Computed values

Compound & Space group & Theory & Result \\
\hline
LuAlBr$_{6}$ & C2, No. 5 & r2SCAN+D3(BJ) & reciprocal of the direction-averaged inverse hole effective mass 1.323 m₀; Γ-point frequency of the computational cell's topmost phonon branch 299.7 cm-1 \\
NaCl$_{2}$F & P4/mmm, No. 123 & LAK & reciprocal of the direction-averaged inverse hole effective mass 1.599 m₀ \\